We ran DFT (LDA) on a 4-layer stack of WSi2N4 in AbBcBbA BcCaCcB CaAbAaC AbBcBbA stacking (sites lettered from the bottom, anions in capitals) (remark: not checked against measurements; the LDA lacks long-range dispersion) and found that its interlayer binding energy (per interface) is 9.83 meV/Å².
When a 5-layer stack of BN in Ab Ca Ac Cb Bc stacking (sites lettered from the bottom, anions in capitals) is calculated with DFT (LDA) (remark: not checked against measurements; the LDA lacks long-range dispersion), the interlayer binding energy (per interface) is 10.16 meV/Å².
When monolayer WS2 on a polar monolayer of α-In2Se3-type Ga2S3 (2×2 on √3×√3 cells, rotated by 30°, the polar layer strained to fit, the polar layer's dipole towards WS2, which lies on its fourfold side) is calculated with rev-vdW-DF2 (remark: not checked against measurements), the interlayer binding energy is 15.27 meV/Å², the interlayer spacing between the facing atomic planes is 3.370 Å and the electrostatic potential step (vacuum above minus below) is 1.306 V.
We ran optB86b-vdW on an antiparallel-stacked SnS$_{2}$ bilayer (interlayer sliding, AbC AcB → AbC BaC) (sites lettered from the bottom, anions in capitals) (remark: not checked against measurements; sensitive to the choice of valence shells) and found that its interlayer binding energy is 19.86 meV/Å², its sliding barrier is 18.84 meV per unit cell, its sliding barrier per area is 1.616 meV/Å² and its peak interlayer shear stress is 388 MPa.
We ran r2SCAN+rVV10 on 4-layer MoS$_{2}$ with AbA BcB CbC AcA stacking (sites lettered from the bottom, anions in capitals) (remark: not checked against measurements) and found that its interlayer binding energy (per interface) is 22.13 meV/Å², its electrostatic potential step (vacuum above minus below) is 0.0 mV and its out-of-plane 2D polarization (positive upward) is 0.000 pC/m.
We ran DFT (LDA) on a stack of WS2, MoS2 and WS2 (bottom to top) in AbA CaC AcA stacking (sites lettered from the bottom, anions in capitals, strained to a common lattice) (remark: not checked against measurements; the LDA lacks long-range dispersion) and found that its interlayer binding energy (per interface) is 12.63 meV/Å².
We ran rev-vdW-DF2 on a bilayer of α-In2Se3-type Ga2S3 (fourfold side down) sliding from AbBcA BcCaB to AbBcA CaAbC stacking (sites lettered from the bottom, anions in capitals) (remark: not checked against measurements; sensitive to the choice of valence shells) and found that its interlayer binding energy (in AbBcA BcCaB stacking) is 16.73 meV/Å² and its peak interlayer shear stress (out of AbBcA BcCaB stacking) is 356 MPa.
We ran optB86b-vdW on monolayer GaS on a polar monolayer of α-In2Se3 (2×2 on √3×√3 cells, rotated by 30°, the polar layer strained to fit, the polar layer's dipole towards GaS, which lies on its fourfold side) (remark: not checked against measurements) and found that its interlayer binding energy is 15.24 meV/Å², its interlayer spacing between the facing atomic planes is 3.380 Å and its electrostatic potential step (vacuum above minus below) is 1.175 V.
We ran optB86b-vdW on single-layer WS$_{2}$ stacked on polar single-layer Al$_{2}$Se$_{3}$ with the α-In$_{2}$Se$_{3}$ structure (2×2 on √3×√3 cells, rotated by 30°, the polar layer strained to fit, the polar layer's dipole away from WS2, which lies on its sixfold side) (remark: not checked against measurements) and found that its interlayer binding energy is 19.33 meV/Å², its interlayer spacing between the facing atomic planes is 3.410 Å and its electrostatic potential step (vacuum above minus below) is -1.859 V.
When a 3-layer stack of α-In2Se3 (fourfold side down) in AbBcA CbBaC AbBcA stacking (sites lettered from the bottom, anions in capitals) is calculated with DFT (LDA) (remark: not checked against measurements; rough, as the gap is nearly or fully closed; the LDA lacks long-range dispersion), the interlayer binding energy (per interface) is 12.22 meV/Å².
When a parallel-stacked heterobilayer of PtSe$_{2}$ on SnS$_{2}$ switched from AbC AbC to AbC BcA by interlayer sliding (sites lettered from the bottom, anions in capitals, strained to a common lattice) is calculated with optB86b-vdW (remark: not checked against measurements; sensitive to the choice of valence shells), the interlayer binding energy (in AbC AbC stacking) is 21.79 meV/Å², the sliding barrier (out of AbC AbC stacking) is 23.50 meV per unit cell, the sliding barrier per area (out of AbC AbC stacking) is 1.993 meV/Å², the sliding barrier (out of AbC BcA stacking) is 22.75 meV per unit cell and the peak interlayer shear stress (out of AbC AbC stacking) is 497 MPa.
We ran rev-vdW-DF2 on an antiparallel bilayer of PtS2 sliding from AbC AcB to AbC BaC stacking (sites lettered from the bottom, anions in capitals) (remark: not checked against measurements; sensitive to the choice of valence shells) and found that its interlayer binding energy is 20.73 meV/Å², its sliding barrier is 25.22 meV per unit cell, its sliding barrier per area is 2.316 meV/Å² and its peak interlayer shear stress is 576 MPa.
When a 5-layer stack of WS2 in AbA BaB CbC BcB CbC stacking (sites lettered from the bottom, anions in capitals) is calculated with DFT (LDA) (remark: not checked against measurements; the LDA lacks long-range dispersion), the interlayer binding energy (per interface) is 12.53 meV/Å².
When an antiparallel bilayer of MoSe2 sliding from AbA BaB to AbA CbC stacking (sites lettered from the bottom, anions in capitals) is calculated with DFT (LDA) (remark: not checked against measurements; the LDA lacks long-range dispersion), the interlayer binding energy (in AbA BaB stacking) is 13.76 meV/Å².
We ran DFT (LDA) on a stack of MoSe2, WSe2 and WSe2 (bottom to top) in AbA BcB CbC stacking (sites lettered from the bottom, anions in capitals, strained to a common lattice) (remark: not checked against measurements; the LDA lacks long-range dispersion) and found that its interlayer binding energy (per interface) is 13.04 meV/Å².
When a bilayer of H-MoSTe (S-Mo-Te from the bottom) on MoSe2 sliding from AbA BaB to AbA CbC stacking (sites lettered from the bottom, anions in capitals, strained to a common lattice) is calculated with rev-vdW-DF2 (remark: not checked against measurements; sensitive to the choice of valence shells), the interlayer binding energy (in AbA BaB stacking) is 22.63 meV/Å², the sliding barrier (out of AbA BaB stacking) is 19.31 meV per unit cell, the sliding barrier per area (out of AbA BaB stacking) is 2.026 meV/Å², the sliding barrier (out of AbA CbC stacking) is 11.77 meV per unit cell and the peak interlayer shear stress (out of AbA BaB stacking) is 472 MPa.
We ran DFT (LDA) on bilayer WSe$_{2}$ (0° twist, sliding from AbA BcB to AbA CaC) (at -1% biaxial strain, sites lettered from the bottom, anions in capitals) (remark: not checked against measurements; the LDA lacks long-range dispersion) and found that its interlayer binding energy is 12.40 meV/Å².
We ran r2SCAN+rVV10 on monolayer HfS2 on a polar monolayer of CuInP2S6 (√3×√3 on 1×1 cells, rotated by 30°, the polar layer strained to fit, the polar layer's dipole away from HfS2, which lies on its side without the Cu) (remark: not checked against measurements) and found that its interlayer binding energy is 15.53 meV/Å², its interlayer spacing between the facing atomic planes is 3.110 Å, its electrostatic potential step (vacuum above minus below) is -0.526 V and its electron transfer from the polar layer to HfS2 is 1.03 ×10¹² cm⁻².
When a bilayer of H-WSTe (Te-W-S from the bottom) on MoSe2 sliding from AbA BaB to AbA CbC stacking (sites lettered from the bottom, anions in capitals, strained to a common lattice) is calculated with optB86b-vdW (remark: not checked against measurements; sensitive to the choice of valence shells), the interlayer binding energy (in AbA BaB stacking) is 26.69 meV/Å², the sliding barrier (out of AbA BaB stacking) is 40.68 meV per unit cell, the sliding barrier per area (out of AbA BaB stacking) is 4.268 meV/Å², the sliding barrier (out of AbA CbC stacking) is 1.21 meV per unit cell and the peak interlayer shear stress (out of AbA BaB stacking) is 803 MPa.
When a 3-layer stack of MoSi2N4 in AbBcBbA BcCaCcB AbBcBbA stacking (sites lettered from the bottom, anions in capitals) is calculated with DFT (LDA) (remark: not checked against measurements; the LDA lacks long-range dispersion), the interlayer binding energy (per interface) is 9.09 meV/Å².
When monolayer WS2 on a polar monolayer of CuInP2Se6 (2×2 on 1×1 cells, the polar layer strained to fit, the polar layer's dipole away from WS2, which lies on its side without the Cu) is calculated with optB86b-vdW (remark: not checked against measurements), the interlayer binding energy is 20.14 meV/Å², the interlayer spacing between the facing atomic planes is 3.360 Å and the electrostatic potential step (vacuum above minus below) is -0.370 V.
When a single BN sheet placed on a single polar sheet of CuBiP$_{2}$Se$_{6}$ (√7×√7 on 1×1 cells, rotated by 19°, the polar layer strained to fit, the polar layer's dipole away from BN, which lies on its side without the Cu) is calculated with r2SCAN+rVV10 (remark: not checked against measurements), the interlayer binding energy is 14.65 meV/Å², the interlayer spacing between the facing atomic planes is 3.480 Å, the electrostatic potential step (vacuum above minus below) is -0.147 V and the electron transfer from the polar layer to BN is -5.37 ×10¹² cm⁻².
When a bilayer of PtSSe (S-Pt-Se from the bottom) on H-MoTe2 sliding from AbA BcA to AbA CaB stacking (sites lettered from the bottom, anions in capitals, strained to a common lattice) is calculated with rev-vdW-DF2 (remark: not checked against measurements; sensitive to the choice of valence shells), the interlayer binding energy (in AbA BcA stacking) is 24.22 meV/Å², the sliding barrier (out of AbA BcA stacking) is 41.53 meV per unit cell, the sliding barrier per area (out of AbA BcA stacking) is 3.757 meV/Å², the sliding barrier (out of AbA CaB stacking) is 17.58 meV per unit cell and the peak interlayer shear stress (out of AbA BcA stacking) is 852 MPa.
We ran DFT (LDA) on a parallel-stacked heterobilayer of PtSe$_{2}$ on HfSe$_{2}$ switched from AbC AbC to AbC BcA by interlayer sliding (sites lettered from the bottom, anions in capitals, strained to a common lattice) (remark: not checked against measurements; the LDA lacks long-range dispersion) and found that its interlayer binding energy (in AbC AbC stacking) is 15.46 meV/Å².
When a 3-layer stack of InSe in AbbA BaaB AbbA stacking (sites lettered from the bottom, anions in capitals) is calculated with DFT (LDA) (remark: not checked against measurements; the LDA lacks long-range dispersion), the interlayer binding energy (per interface) is 9.85 meV/Å².
When an antiparallel bilayer of PtS2 on H-MoTe2 sliding from AbA BaC to AbA CbA stacking (sites lettered from the bottom, anions in capitals, strained to a common lattice) is calculated with DFT (LDA) (remark: not checked against measurements; the LDA lacks long-range dispersion), the interlayer binding energy (in AbA BaC stacking) is 14.23 meV/Å².
When a parallel bilayer of ZrS2 on H-MoTe2 sliding from AbA BcA to AbA CaB stacking (sites lettered from the bottom, anions in capitals, strained to a common lattice) is calculated with rev-vdW-DF2 (remark: not checked against measurements; rough, as the gap is nearly or fully closed; sensitive to the choice of valence shells), the interlayer binding energy (in AbA BcA stacking) is 22.87 meV/Å², the sliding barrier (out of AbA BcA stacking) is 37.85 meV per unit cell, the sliding barrier per area (out of AbA BcA stacking) is 3.400 meV/Å², the sliding barrier (out of AbA CaB stacking) is 2.17 meV per unit cell and the peak interlayer shear stress (out of AbA BcA stacking) is 599 MPa.
We ran r2SCAN+rVV10 on single-layer PtSe$_{2}$ stacked on polar single-layer Ga$_{2}$Se$_{3}$ with the α-In$_{2}$Se$_{3}$ structure (1×1 on 1×1 cells, the polar layer strained to fit, the polar layer's dipole away from PtSe2, which lies on its sixfold side) (remark: not checked against measurements) and found that its interlayer binding energy is 18.26 meV/Å², its interlayer spacing between the facing atomic planes is 3.100 Å, its electrostatic potential step (vacuum above minus below) is -1.451 V and its electron transfer from the polar layer to PtSe2 is 3.53 ×10¹² cm⁻².
When monolayer WSe2 on a polar monolayer of α-In2Se3-type In2S3 (2×2 on √3×√3 cells, rotated by 30°, the polar layer strained to fit, the polar layer's dipole away from WSe2, which lies on its sixfold side) is calculated with optB86b-vdW (remark: not checked against measurements; rough, as the gap is nearly or fully closed), the interlayer binding energy is 19.43 meV/Å² and the interlayer spacing between the facing atomic planes is 3.330 Å.
We ran rev-vdW-DF2 on a single BN sheet placed on a single polar sheet of CuInP$_{2}$Se$_{6}$ (√7×√7 on 1×1 cells, rotated by 19°, the polar layer strained to fit, the polar layer's dipole towards BN, which lies on its side with the Cu) (remark: not checked against measurements) and found that its interlayer binding energy is 15.96 meV/Å², its interlayer spacing between the facing atomic planes is 3.440 Å and its electrostatic potential step (vacuum above minus below) is 0.492 V.
We ran DFT (LDA) on a bilayer of MoSSe (Se-Mo-S from the bottom) on MoSe2 sliding from AbA BcB to AbA CaC stacking (sites lettered from the bottom, anions in capitals, strained to a common lattice) (remark: not checked against measurements; the LDA lacks long-range dispersion) and found that its interlayer binding energy (in AbA CaC stacking) is 12.76 meV/Å².
We ran r2SCAN+rVV10 on a single WS$_{2}$ sheet placed on a single polar sheet of CuBiP$_{2}$S$_{6}$ (2×2 on 1×1 cells, the polar layer strained to fit, the polar layer's dipole away from WS2, which lies on its side without the Cu) (remark: not checked against measurements) and found that its interlayer binding energy is 15.85 meV/Å², its interlayer spacing between the facing atomic planes is 3.320 Å, its electrostatic potential step (vacuum above minus below) is -0.309 V and its electron transfer from the polar layer to WS2 is 0.97 ×10¹² cm⁻².